First-principles data

Zr(CH3O)(CH3)(ads) → Zr(CH3)(ads) + CH3O(ads) on ZrSi2(021) (Si termination, axis order c < a < b)
functional: rev-vdW-DF2
remark: the barrier may be too low, as DFT didn't follow the whole path
r(Zr···O) of the scissile bond in the transition structure: 3.12 Å
ν‡ (magnitude of the imaginary frequency, fixed slab): 56 cm⁻¹
transition-state net Bader charge of the adsorbate: 0.16 e
ZPE correction to the forward barrier: -0.03 eV